DFT results

At the r²SCAN level, 3R-MoSeS (space group R3m, #160) shows an rms deviation of sulfur atoms from their equilibrium positions along one axis at 0 K of 4.5 pm, an rms deviation of sulfur atoms from their equilibrium positions along one axis at room temperature of 7.7 pm, an rms deviation of selenium atoms from their equilibrium positions along one axis at 0 K of 3.7 pm, an rms deviation of selenium atoms from their equilibrium positions along one axis at room temperature of 7.5 pm, an rms deviation of molybdenum atoms from their equilibrium positions along one axis at 0 K of 3.2 pm and an rms deviation of molybdenum atoms from their equilibrium positions along one axis at room temperature of 6.7 pm.
At the r²SCAN level, Y3CuGeSe7 (space group P6_3, #173) shows an rms deviation of yttrium atoms from their equilibrium positions along one axis at 0 K of 4.3 pm and an rms deviation of yttrium atoms from their equilibrium positions along one axis at room temperature of 10.2 pm.
According to r²SCAN, ZrMo2O8 (space group C2/m, #12) has an rms deviation of oxygen atoms from their equilibrium positions along one axis at 0 K of 6.5 pm, an rms deviation of oxygen atoms from their equilibrium positions along one axis at room temperature of 11.7 pm, an rms deviation of zirconium atoms from their equilibrium positions along one axis at 0 K of 3.7 pm, an rms deviation of zirconium atoms from their equilibrium positions along one axis at room temperature of 9.1 pm, an rms deviation of molybdenum atoms from their equilibrium positions along one axis at 0 K of 3.6 pm and an rms deviation of molybdenum atoms from their equilibrium positions along one axis at room temperature of 8.7 pm.
According to r²SCAN, clinopyroxene ZnSiO3 has an rms deviation of oxygen atoms from their equilibrium positions along one axis at 0 K of 5.6 pm, an rms deviation of oxygen atoms from their equilibrium positions along one axis at room temperature of 8.9 pm, an rms deviation of silicon atoms from their equilibrium positions along one axis at 0 K of 4.1 pm, an rms deviation of silicon atoms from their equilibrium positions along one axis at room temperature of 6.9 pm, an rms deviation of zinc atoms from their equilibrium positions along one axis at 0 K of 4.4 pm and an rms deviation of zinc atoms from their equilibrium positions along one axis at room temperature of 9.0 pm.
According to r²SCAN, NaHg2O2I (space group P6_222, #180) has an rms deviation of oxygen atoms from their equilibrium positions along one axis at 0 K of 6.3 pm, an rms deviation of oxygen atoms from their equilibrium positions along one axis at room temperature of 13.7 pm, an rms deviation of sodium atoms from their equilibrium positions along one axis at 0 K of 7.3 pm, an rms deviation of sodium atoms from their equilibrium positions along one axis at room temperature of 15.8 pm, an rms deviation of iodine atoms from their equilibrium positions along one axis at 0 K of 4.8 pm and an rms deviation of iodine atoms from their equilibrium positions along one axis at room temperature of 14.7 pm.
According to r²SCAN, karrooite (MgTi2O5) (space group Cmcm) has an rms deviation of oxygen atoms from their equilibrium positions along one axis at 0 K of 5.5 pm, an rms deviation of oxygen atoms from their equilibrium positions along one axis at room temperature of 7.8 pm, an rms deviation of magnesium atoms from their equilibrium positions along one axis at 0 K of 4.9 pm, an rms deviation of magnesium atoms from their equilibrium positions along one axis at room temperature of 7.1 pm, an rms deviation of titanium atoms from their equilibrium positions along one axis at 0 K of 3.8 pm and an rms deviation of titanium atoms from their equilibrium positions along one axis at room temperature of 6.3 pm.
At the r²SCAN level, Zn3BeO4 (space group Pmn2_1, #31) shows an rms deviation of beryllium atoms from their equilibrium positions along one axis at 0 K of 5.9 pm, an rms deviation of beryllium atoms from their equilibrium positions along one axis at room temperature of 7.5 pm, an rms deviation of oxygen atoms from their equilibrium positions along one axis at 0 K of 5.2 pm, an rms deviation of oxygen atoms from their equilibrium positions along one axis at room temperature of 7.4 pm, an rms deviation of zinc atoms from their equilibrium positions along one axis at 0 K of 4.1 pm and an rms deviation of zinc atoms from their equilibrium positions along one axis at room temperature of 7.8 pm.
At the r²SCAN level, ordered AgGa0.5Al0.5O2 (space group P-3m1, #164) shows an rms deviation of oxygen atoms from their equilibrium positions along one axis at 0 K of 5.0 pm, an rms deviation of oxygen atoms from their equilibrium positions along one axis at room temperature of 7.2 pm, an rms deviation of aluminum atoms from their equilibrium positions along one axis at 0 K of 4.3 pm, an rms deviation of aluminum atoms from their equilibrium positions along one axis at room temperature of 6.6 pm, an rms deviation of gallium atoms from their equilibrium positions along one axis at 0 K of 3.5 pm and an rms deviation of gallium atoms from their equilibrium positions along one axis at room temperature of 6.6 pm.
According to r²SCAN, buetschliite (K2Ca(CO3)2) has an rms deviation of calcium atoms from their equilibrium positions along one axis at 0 K of 4.8 pm and an rms deviation of calcium atoms from their equilibrium positions along one axis at room temperature of 9.2 pm.
According to r²SCAN, ordered Ga0.25Al0.75P (space group P-43m, #215) has an rms deviation of aluminum atoms from their equilibrium positions along one axis at 0 K of 5.1 pm, an rms deviation of aluminum atoms from their equilibrium positions along one axis at room temperature of 8.2 pm, an rms deviation of phosphorus atoms from their equilibrium positions along one axis at 0 K of 4.7 pm, an rms deviation of phosphorus atoms from their equilibrium positions along one axis at room temperature of 7.8 pm, an rms deviation of gallium atoms from their equilibrium positions along one axis at 0 K of 4.2 pm and an rms deviation of gallium atoms from their equilibrium positions along one axis at room temperature of 8.3 pm.
At the r²SCAN level, ordered LiTa0.75Nb0.25O3 (space group R3, #146) shows an rms deviation of lithium atoms from their equilibrium positions along one axis at 0 K of 8.8 pm, an rms deviation of lithium atoms from their equilibrium positions along one axis at room temperature of 11.8 pm, an rms deviation of oxygen atoms from their equilibrium positions along one axis at 0 K of 5.5 pm, an rms deviation of oxygen atoms from their equilibrium positions along one axis at room temperature of 7.6 pm, an rms deviation of niobium atoms from their equilibrium positions along one axis at 0 K of 3.2 pm and an rms deviation of niobium atoms from their equilibrium positions along one axis at room temperature of 5.8 pm.
At the r²SCAN level, ordered MgSe0.5S0.5 (space group R-3m, #166) shows an rms deviation of magnesium atoms from their equilibrium positions along one axis at 0 K of 6.1 pm, an rms deviation of magnesium atoms from their equilibrium positions along one axis at room temperature of 10.2 pm, an rms deviation of sulfur atoms from their equilibrium positions along one axis at 0 K of 5.2 pm, an rms deviation of sulfur atoms from their equilibrium positions along one axis at room temperature of 8.7 pm, an rms deviation of selenium atoms from their equilibrium positions along one axis at 0 K of 4.2 pm and an rms deviation of selenium atoms from their equilibrium positions along one axis at room temperature of 8.6 pm.
At the r²SCAN level, zinc-blende CdTe shows an rms deviation of cadmium atoms from their equilibrium positions along one axis at 0 K of 5.0 pm, an rms deviation of cadmium atoms from their equilibrium positions along one axis at room temperature of 17.0 pm, an rms deviation of tellurium atoms from their equilibrium positions along one axis at 0 K of 4.4 pm and an rms deviation of tellurium atoms from their equilibrium positions along one axis at room temperature of 14.9 pm.
At the r²SCAN level, powellite (CaMoO4) shows an rms deviation of oxygen atoms from their equilibrium positions along one axis at 0 K of 6.0 pm, an rms deviation of oxygen atoms from their equilibrium positions along one axis at room temperature of 9.7 pm, an rms deviation of calcium atoms from their equilibrium positions along one axis at 0 K of 4.8 pm, an rms deviation of calcium atoms from their equilibrium positions along one axis at room temperature of 8.4 pm, an rms deviation of molybdenum atoms from their equilibrium positions along one axis at 0 K of 3.5 pm and an rms deviation of molybdenum atoms from their equilibrium positions along one axis at room temperature of 7.5 pm.
According to r²SCAN, AgZn2AlTe4 (space group I-42m, #121) has an rms deviation of tellurium atoms from their equilibrium positions along one axis at 0 K of 4.0 pm and an rms deviation of tellurium atoms from their equilibrium positions along one axis at room temperature of 11.0 pm.
According to r²SCAN, Cu2CdGeSe3S (space group Cm) has an rms deviation of selenium atoms from their equilibrium positions along one axis at 0 K of 4.3 pm, an rms deviation of selenium atoms from their equilibrium positions along one axis at room temperature of 10.6 pm, an rms deviation of cadmium atoms from their equilibrium positions along one axis at 0 K of 4.7 pm and an rms deviation of cadmium atoms from their equilibrium positions along one axis at room temperature of 13.0 pm.
According to r²SCAN, Rb6AlSb3 (space group P21/m) (remark: The slope is steeper than 3 meV/K, far beyond any that we have tested, so it's doubtful; By 300 K the gap moves by over half of itself, which is too much for a theory of second order) has an rms deviation of aluminum atoms from their equilibrium positions along one axis at 0 K of 5.8 pm, an rms deviation of aluminum atoms from their equilibrium positions along one axis at room temperature of 13.5 pm, an rms deviation of rubidium atoms from their equilibrium positions along one axis at 0 K of 5.9 pm, an rms deviation of rubidium atoms from their equilibrium positions along one axis at room temperature of 18.3 pm, an rms deviation of antimony atoms from their equilibrium positions along one axis at 0 K of 4.8 pm and an rms deviation of antimony atoms from their equilibrium positions along one axis at room temperature of 15.2 pm.
According to r²SCAN, Cu2BeSnTe4 (space group I-4, #82) has an rms deviation of tellurium atoms from their equilibrium positions along one axis at 0 K of 3.9 pm and an rms deviation of tellurium atoms from their equilibrium positions along one axis at room temperature of 9.9 pm.
According to r²SCAN, Ba2ZnSbP (space group P21/m) has an rms deviation of phosphorus atoms from their equilibrium positions along one axis at 0 K of 5.5 pm, an rms deviation of phosphorus atoms from their equilibrium positions along one axis at room temperature of 11.3 pm, an rms deviation of zinc atoms from their equilibrium positions along one axis at 0 K of 5.0 pm, an rms deviation of zinc atoms from their equilibrium positions along one axis at room temperature of 12.0 pm, an rms deviation of antimony atoms from their equilibrium positions along one axis at 0 K of 4.2 pm and an rms deviation of antimony atoms from their equilibrium positions along one axis at room temperature of 11.3 pm.
According to r²SCAN, HgP2 (space group R3m) has an rms deviation of phosphorus atoms from their equilibrium positions along one axis at 0 K of 5.2 pm, an rms deviation of phosphorus atoms from their equilibrium positions along one axis at room temperature of 10.5 pm, an rms deviation of mercury atoms from their equilibrium positions along one axis at 0 K of 5.0 pm and an rms deviation of mercury atoms from their equilibrium positions along one axis at room temperature of 19.5 pm.
At the r²SCAN level, NaBa3NbO6 (space group R-3c, #167) shows an rms deviation of barium atoms from their equilibrium positions along one axis at 0 K of 3.6 pm and an rms deviation of barium atoms from their equilibrium positions along one axis at room temperature of 8.4 pm.
According to r²SCAN, Pd3P2S8 (space group P-3m1) has an rms deviation of phosphorus atoms from their equilibrium positions along one axis at 0 K of 4.9 pm, an rms deviation of phosphorus atoms from their equilibrium positions along one axis at room temperature of 11.7 pm, an rms deviation of sulfur atoms from their equilibrium positions along one axis at 0 K of 5.6 pm, an rms deviation of sulfur atoms from their equilibrium positions along one axis at room temperature of 13.1 pm, an rms deviation of palladium atoms from their equilibrium positions along one axis at 0 K of 4.1 pm and an rms deviation of palladium atoms from their equilibrium positions along one axis at room temperature of 11.3 pm.
According to r²SCAN, Ga2S3 (space group Cm) has an rms deviation of sulfur atoms from their equilibrium positions along one axis at 0 K of 5.3 pm, an rms deviation of sulfur atoms from their equilibrium positions along one axis at room temperature of 11.1 pm, an rms deviation of gallium atoms from their equilibrium positions along one axis at 0 K of 4.5 pm and an rms deviation of gallium atoms from their equilibrium positions along one axis at room temperature of 10.6 pm.
At the r²SCAN level, ordered In0.75Ga0.25P (space group P-43m, #215) shows an rms deviation of phosphorus atoms from their equilibrium positions along one axis at 0 K of 4.8 pm, an rms deviation of phosphorus atoms from their equilibrium positions along one axis at room temperature of 8.8 pm, an rms deviation of gallium atoms from their equilibrium positions along one axis at 0 K of 4.4 pm, an rms deviation of gallium atoms from their equilibrium positions along one axis at room temperature of 9.3 pm, an rms deviation of indium atoms from their equilibrium positions along one axis at 0 K of 4.0 pm and an rms deviation of indium atoms from their equilibrium positions along one axis at room temperature of 9.5 pm.
At the r²SCAN level, Al11O15N (space group P1, #1) shows an rms deviation of nitrogen atoms from their equilibrium positions along one axis at 0 K of 4.6 pm, an rms deviation of nitrogen atoms from their equilibrium positions along one axis at room temperature of 5.6 pm, an rms deviation of oxygen atoms from their equilibrium positions along one axis at 0 K of 4.8 pm, an rms deviation of oxygen atoms from their equilibrium positions along one axis at room temperature of 6.1 pm, an rms deviation of aluminum atoms from their equilibrium positions along one axis at 0 K of 4.1 pm and an rms deviation of aluminum atoms from their equilibrium positions along one axis at room temperature of 5.6 pm.
According to r²SCAN, ZnAl2Te2Se2 (space group C2) has an rms deviation of aluminum atoms from their equilibrium positions along one axis at 0 K of 5.3 pm, an rms deviation of aluminum atoms from their equilibrium positions along one axis at room temperature of 10.5 pm, an rms deviation of zinc atoms from their equilibrium positions along one axis at 0 K of 5.0 pm, an rms deviation of zinc atoms from their equilibrium positions along one axis at room temperature of 12.0 pm, an rms deviation of selenium atoms from their equilibrium positions along one axis at 0 K of 4.5 pm and an rms deviation of selenium atoms from their equilibrium positions along one axis at room temperature of 10.5 pm.
At the r²SCAN level, trigonal YOF shows an rms deviation of oxygen atoms from their equilibrium positions along one axis at 0 K of 5.3 pm, an rms deviation of oxygen atoms from their equilibrium positions along one axis at room temperature of 7.4 pm, an rms deviation of fluorine atoms from their equilibrium positions along one axis at 0 K of 6.0 pm, an rms deviation of fluorine atoms from their equilibrium positions along one axis at room temperature of 9.0 pm, an rms deviation of yttrium atoms from their equilibrium positions along one axis at 0 K of 3.4 pm and an rms deviation of yttrium atoms from their equilibrium positions along one axis at room temperature of 6.3 pm.
According to r²SCAN, ordered GeSe0.5S0.5 (space group P2_1/m, #11) has an rms deviation of sulfur atoms from their equilibrium positions along one axis at 0 K of 5.5 pm, an rms deviation of sulfur atoms from their equilibrium positions along one axis at room temperature of 11.8 pm, an rms deviation of germanium atoms from their equilibrium positions along one axis at 0 K of 4.9 pm, an rms deviation of germanium atoms from their equilibrium positions along one axis at room temperature of 12.5 pm, an rms deviation of selenium atoms from their equilibrium positions along one axis at 0 K of 4.6 pm and an rms deviation of selenium atoms from their equilibrium positions along one axis at room temperature of 11.9 pm.
At the r²SCAN level, Y3GaO6 (space group Cmc21) shows an rms deviation of oxygen atoms from their equilibrium positions along one axis at 0 K of 5.4 pm, an rms deviation of oxygen atoms from their equilibrium positions along one axis at room temperature of 7.6 pm, an rms deviation of gallium atoms from their equilibrium positions along one axis at 0 K of 3.6 pm, an rms deviation of gallium atoms from their equilibrium positions along one axis at room temperature of 6.6 pm, an rms deviation of yttrium atoms from their equilibrium positions along one axis at 0 K of 3.4 pm and an rms deviation of yttrium atoms from their equilibrium positions along one axis at room temperature of 6.4 pm.
According to r²SCAN, InS (space group Pnnm, #58) has an rms deviation of sulfur atoms from their equilibrium positions along one axis at 0 K of 5.3 pm, an rms deviation of sulfur atoms from their equilibrium positions along one axis at room temperature of 11.0 pm, an rms deviation of indium atoms from their equilibrium positions along one axis at 0 K of 4.3 pm and an rms deviation of indium atoms from their equilibrium positions along one axis at room temperature of 11.6 pm.
At the r²SCAN level, CdIn2SiAs4 (space group I-42m) shows an rms deviation of indium atoms from their equilibrium positions along one axis at 0 K of 4.2 pm and an rms deviation of indium atoms from their equilibrium positions along one axis at room temperature of 10.8 pm.
At the r²SCAN level, MgZn7Se8 (space group F-43m) shows an rms deviation of magnesium atoms from their equilibrium positions along one axis at 0 K of 5.9 pm, an rms deviation of magnesium atoms from their equilibrium positions along one axis at room temperature of 11.3 pm, an rms deviation of zinc atoms from their equilibrium positions along one axis at 0 K of 4.9 pm, an rms deviation of zinc atoms from their equilibrium positions along one axis at room temperature of 11.2 pm, an rms deviation of selenium atoms from their equilibrium positions along one axis at 0 K of 4.2 pm and an rms deviation of selenium atoms from their equilibrium positions along one axis at room temperature of 9.6 pm.